| Compound | Space group | System | Functional | Remark | Result |
|---|---|---|---|---|---|
| rhombohedral Y2PTe(11-20) surface | R-3m | 4.1 Å thick film | DFT (r2SCAN) | doubtful | density of states within about 0.2 eV of the Fermi energy 0.827 states/eV per atom |
| orthorhombic In3Sr5 | Fmmm | Zr substitutional on Sr (Zr_Sr) (8-fold site), sublattice concentration 1/20 | DFT (r2SCAN) | - | density of states within about 0.4 eV of the Fermi energy 0.947 states/eV per atom |
| orthorhombic Ti4SrBa5O14 | Amm2 | - | rigid-ion Morse (force field) | - | polycrystalline shear wave velocity 3.071 km/s; Debye temperature from elastic wave velocities 423.0 K |
| orthorhombic Nb4AsP3 | Pmm2 | Ti substitutional on Nb (Ti_Nb) (site 1 of 6), sublattice concentration 1/16 | DFT-LDA | - | theoretical E_LUMO − E_HOMO 0.000 eV |
| monoclinic Al2AsSb | Cm | Bi substitutional on Sb (Bi_Sb) (site 1 of 3), sublattice concentration 1/8 | DFT (PBEsol) | - | density of states within about 0.4 eV of the Fermi energy 0.328 states/eV per atom |
| ZrSnSe4 | P2/c | sheet, 2 layers | DFT-LDA | - | conduction band minimum below the vacuum level 5.80 eV |
| Nb5Pt | P-1 | - | SevenNet-0 (machine-learned potential) | - | bulk modulus B 189 GPa |
| monoclinic Al2In3NP4 | Cm | O substitutional on P (O_P) (next to 1 Al and 3 In), sublattice concentration 1/12 | DFT (r2SCAN) | - | lattice constant a 6.656 Å; lattice parameter b 19.48 Å; lattice constant c 3.884 Å; avg. dopant–NN distance (4 neighbors) 2.288 Å; volumetric strain based on volume per atom -2.557 % |
| monoclinic Mo2Ta6Hf(100) surface | C2/m | 9.8 Å thick film | r2SCAN+SOC | - | density of states within about 0.2 eV of the Fermi energy 1.030 states/eV per atom |
| hexagonal Zr5Ge3 | P6_3/mcm | Cr substitutional on Ge (Cr_Ge), doped with 16.7% chromium | hybrid DFT (HSE06) | - | density of states within about 0.4 eV of the Fermi energy 0.485 states/eV per atom |
| Heusler GaRu2Mn | - | In substitutional on Ga (In_Ga), sublattice concentration 1/8 | DFT (r2SCAN) | not the ground state | lattice constant a 5.994 Å; avg. dopant–NN distance (8 neighbors) 2.672 Å; volumetric strain based on volume per atom 1.634 % |
| Ga2Al3As5 | C2 | neutral Al vacancy (site 2 of 2), 40-atom cell, from the pure elements | DFT (r2SCAN) | - | E_f 4.47 eV |